Computed values

compound  space group  theory  permittivity at 633 nm (ε1)  permittivity at 633 nm (ε2)
CaRhSn  P4/nmm  r²SCAN  -0.73  17
TiPd$_2$Au$_2$  C2/m  r²SCAN  6.5  29
MoPd$_3$Pt$_3$  P6$_3$/m  r²SCAN  -14  36
CaYPtGa  Amm2  r²SCAN  -9.2  13